First-principles data

NiCu2AgAl (Pm) was studied in MS-B86bl (remark: doubtful: it includes the strain energy of another functional's geometry), where its mixing enthalpy with respect to R3m NiCu3Al and R3m NiAg3Al equals 40.21 meV per atom.
Within rev-vdW-DF2, a neutral Rh vacancy in Ir2RhAl3 (P4/mmm) (24-atom cell) is found to have a density of states within about 0.4 eV of the Fermi energy of 0.251 states/eV per atom.
Within r²SCAN, La4Ag2O (I4/mmm) is found to have a unit-cell edge length a of 5.029 Å, a lattice constant c of 15.26 Å, a D_calc of 6.775 g/cm3, an average distance from each atom to its closest neighbor of 2.700 Å and a minimum atomic pair distance r_min of 2.514 Å.
Within GGA-PBEsol, ScBiS2 (C2/c) is found to have a density of states within about 0.4 eV of the Fermi energy of 0.146 states/eV per atom.
Within N12, the (110) face of V2CrCo (P4/mmm) (6.1 Å film) is found to have an electron work function of 4.30 eV.
The (11-20) face of ordered Mg0.4Cd0.6Te (R3m) (4.6 Å film) was studied in PBEsol+D3 (remark: doubtful: it includes the strain energy of another functional's geometry), where its surface energy equals 0.41 J/m^2.
ordered ZrSiTe0.5Se0.25S0.25 (I4mm) was studied in GGA-PBEsol, where its volume per atom equals 19.3 Å³ per atom.
Within HSE06, the (11-20) surface of MgCdTe2 (R3m) (6.9 Å film) is found to have a calculated band gap of 2.71 eV.
HfTa3WC5 (I4mm) was studied in rev-vdW-DF2, where its density of states within about 0.2 eV of the Fermi energy equals 0.325 states/eV per atom.
Ba2SrAlO (P4/mmm) was studied in vdW-DF3-opt1, where its volume per atom equals 30.0 Å³ per atom.
Fe5Ag3PtNi (Pmm2) was studied in HISS, where its density of states within about 0.4 eV of the Fermi energy equals 0.308 states/eV per atom, its spin polarization P close to the Fermi level equals -38.66 % and its largest local spin magnetic moment μ_spin equals 3.384 Bohr magnetons.
Within r²SCAN, TiW (Cmme) is found to have a heat of formation of 0.04 eV atom⁻¹.
Within r²SCAN, the (100) face of In2GaTe2Se (I4mm) (8.4 Å film) is found to have a surface energy of 0.16 J/m^2.
ordered Hf0.5Zr0.5I0.5Br1.5Cl (P1) was studied in rev-vdW-DF2, where its heat of formation equals -1.65 eV atom⁻¹.
Within LDA, a neutral Al-on-Fe antisite (Al_{Fe}) (site 1 of 2) in UFe8Al4 (C2/m) (26-atom cell, from the pure elements) (remark: doubtful: it includes the strain energy of another functional's geometry) is found to have a formation energy of -0.15 eV.
Within HSE06, substitutional In on the Ga site (In_{Ga}) in La6AuGa (C2/m) (1 in 4) (remark: doubtful: the cells may differ in a second way, such as a distortion that only some of them made, so their differences needn't come from the stated change) is found to have a substitution energy of 0.00 eV.